r²SCAN predicts that diffusion of the pair of substitutional Ni and a vacancy on Ti sites along the (131) twin boundary in C54 TiSi2 (cell setting with a < b < c) (remark: not checked against measurements) has a segregation energy from the same defect in bulk TiSi2 (negative if bound) of -1.53 eV.